We ran r²SCAN+rVV10 on single-layer α-In₂Se₃-structured Al₂Se₂Te with atomic planes Se/Al/Te/Al/Se from the bottom up (uniform polarization reversal at fixed lattice, at the transition state) (remark: not checked against measurements) and found that its longest Al–Te bond distance at the 6-coordinate Al site is 3.18 Å.